Simulation summary

With r²SCAN50, we obtain for ZnHgSeS [Cc] a theoretical bandgap of 3.72 eV.